Calculated properties

compound; system; method; remark; shortest Co-Mo distance from the solute [Å]; shortest Co-N distance from the solute [Å]; Bader charge of the Co solute [e]; Hirshfeld magnetic moment of the Co solute [μB]; Voronoi volume of the Co solute [Å³]
Co at the Mo(110)/TiN(111) coincidence interface with N-terminated TiN; minimum-energy site, areal solute density 1/0.98 nm⁻², commensurate 14:13 surface cells, θ = 0.8°, ε(TiN) = 0.2%, -2.7%; r2SCAN; an idealized interface, with no sites tried inside the TiN; 2.68; 3.59; -0.30; 1.76; 15.6